We ran DFT-r2SCAN on LaMg2Pt4Al [R-3m, no. 166] and found that its interband imaginary permittivity ε″ at 0.5 eV is 73, its interband imaginary permittivity ε″ at 0.75 eV is 58, its interband imaginary permittivity ε″ at 1 eV is 48, its interband imaginary permittivity ε″ at 1.25 eV is 41, its interband imaginary permittivity ε″ at 1.5 eV is 35 and its interband imaginary permittivity ε″ at 2 eV is 18.